Computed values

Q: What does rigid-ion Morse (force field) give for ordered Mg0.75Zn0.25O (#74)?
A: The volume is 9 Å³/atom.

Task: estimate the GGA-PBEsol result for Li2ZrWO6 (#146) (-1% biaxial strain in the (0001) plane).
Answer: hole mass (harmonic mean over directions) 2.144 m_e, energy relative to the unstrained cell 1.709 meV/atom and mean in-plane stress, positive in tension -2.170 GPa

Task: estimate the revPBE result for Ba2PbMoO6 (#123).
Answer: magnetic moment 0.1 μB/atom

Task: estimate the GGA-PBE result for La3TiAl2O9 (#123) (+1% uniaxial strain along [110]).
Answer: magnetic moment 0.1 μB/atom

Q: What does PBE+D3(BJ) give for HgSnSe3 (P3m1)?
A: The lattice constant a is 3.984 Å, the lattice constant c is 9.166 Å, the density is 7.331 g/cm³, the mean distance to the nearest neighbour is 2.731 Å, the shortest distance from Sn to its first shell of neighbours is 2.755 Å and the longest distance from Sn to its first shell of neighbours is 2.848 Å.

Q: What does GGA-PBEsol give for L12 NbIr3 (at 7.5 GPa)?
A: The bulk modulus is 381 GPa.

Q: What does PET-OMat-S (machine-learned potential) give for MgHf2O5 (Cmcm) (+1.5% uniaxial strain along [001])?
A: The volume is 14 Å³/atom.

Q: What does GGA-PBEsol give for SiO2 (P1) (-3.6% biaxial strain in the (001) plane)?
A: The energy relative to the unstrained cell is 11.13 meV/atom and the mean in-plane stress, positive in tension is -2.458 GPa.

Q: What does GGA-PBE give for ZrTiN2 (R-3m) (-3.6% biaxial strain in the (0001) plane)?
A: The volume is 10 Å³/atom.

Q: What does GGA-PBE give for SnSO5 (Pnma)?
A: The density is 3.509 g/cm³, the mean distance to the nearest neighbour is 1.603 Å, the lattice constant a is 11.70 Å, the lattice constant b is 5.434 Å, the lattice constant c is 6.869 Å and the mean distance from the Sn site to its 6 nearest neighbours is 2.068 Å.

Q: What does GW (G0W0 from PBE) give for cubic CsI?
A: The calculated smallest direct gap is 5.606 eV.
Experimentally, CsI (Pm-3m) has a band gap of 6.37 eV.

Q: What does revPBE give for GaAlNAs (#25)?
A: The density of states at the Fermi level is 0.171 states/eV per atom and the mean Fermi velocity is 4.047 10⁵ m/s.

Q: What does r²SCAN give for TiTaNbRu3 (Amm2) (-2.4% biaxial strain in the (010) plane)?
A: The lattice constant a is 2.990 Å, the lattice constant b is 4.535 Å, the lattice constant c is 13.26 Å, the density is 11.54 g/cm³, the mean distance to the nearest neighbour is 2.628 Å and the shortest distance from Ti to its first shell of neighbours is 2.563 Å.

Q: What does GGA-PBE give for a sheet of NiBrI?
A: The largest spin moment on one atom is 1.310 μB.

Task: estimate the rSCAN result for LiGaGe (#186) (-2% biaxial strain in the (0001) plane).
Answer: energy relative to the unstrained cell 7.989 meV/atom and mean in-plane stress, positive in tension -3.873 GPa

Task: estimate the r2SCAN+rVV10 result for Zr3Se2Te4 (#156).
Answer: calculated band gap 0.0 eV

Q: What does GGA-PBEsol give for Mn2PCl (#156) (spins alternating (11-20) planes)?
A: The magnetic moment is 0.0 μB/atom.

Task: estimate the r²SCAN result for ordered Ge0.9Si0.1 (#160) (+1% uniaxial strain along [11-20]).
Answer: calculated band gap 0.5 eV

Task: estimate the GGA-PBE result for ordered Mg0.125Zn0.875O (#6) (-1.6% uniaxial strain along [010]).
Answer: longest distance from Mg to its first shell of neighbours 1.993 Å and mean transverse strain 0.548 %

Task: estimate the LDA result for ordered Hf0.5Zr0.5O2 (#14) (remark: doubtful: it includes the strain energy of another functional's geometry).
Answer: formation energy -3.8 eV/atom

Task: estimate the SevenNet-l3i5 (machine-learned potential) result for Co2Ru3Si10 (#139) (remark: doubtful: it relaxed to a cell whose proportions differ from the given one's by over 8%).
Answer: lowest optical phonon at the zone centre (negative if imaginary) 82.85 cm⁻¹

Q: What does r2SCAN+rVV10 give for thortveitite (Sc2Si2O7) (#12) (+2% biaxial strain in the (001) plane)?
A: The calculated smallest direct gap is 4.961 eV.

Task: estimate the GGA-PBEsol result for PtPd3Ge2Si2 (Pm).
Answer: volume 15 Å³/atom

Task: estimate the GGA-PBEsol result for Na2CoPbO4 (#12) (remark: doubtful).
Answer: density of states within about 0.2 eV of the Fermi level 0.481 states/eV per atom and spin polarisation near the Fermi level -94.00 %